Computed values

HSE06 with spin-orbit coupling run on Rb6BaPb8O12 (R3) finished: calculated band gap = 2.02 eV